Computed values

CdSnCl6(11-20) in R-3, #148, 9.4 Å film by PBEsol → surface energy 0.2 J/m²
Cd4Hg2Se3Te3 in P3m1, #156, Au_Hg (next to 1 Se and 3 Te), 1 in 6 by HSE06 → calculated largest energy gap near the Fermi level 0.203 eV, calculated energy separation between the highest filled and lowest empty states 0.000 eV